{"formula": "orthorhombic FeNi2", "sg": "Cmmm, No. 65", "case": "-1.5% biaxial strain in the (100) plane", "xc": "PET-OMat-S (machine-learned potential)", "volume [Å³ per atom]": 11.0}
{"formula": "orthorhombic ordered Mg0.4Zn0.6O", "sg": "Imm2, No. 44", "case": "-1% biaxial strain in the (001) plane", "xc": "MACE-MPA-0 (machine-learned potential)", "volume [Å³ per atom]": 12.2}
{"formula": "trigonal Al2GaN2As", "sg": "P3m1, No. 156", "xc": "PBE+D3(BJ)", "volume [Å³ per atom]": 13.7}
{"formula": "Tl2SnPbI6", "sg": "P4/mmm", "xc": "DFT (PBE)", "volume [Å³ per atom]": 50.2}